Within r²SCAN+rVV10, a-Al–La–Hf–Zr–O (14.3 at.% Al, 11.7 at.% La, 9 at.% Hf, 2.6 at.% Zr and 62.3 at.% O) (remark: a learned potential made the glass; this method failed its lab check; its conductivities tend to be low) is found to have a harmonic Allen-Feldman heat conductivity at 300 K of 0.802 W/(m·K) and a thermal diffusivity a (T = 300 K) of 0.342 mm²/s.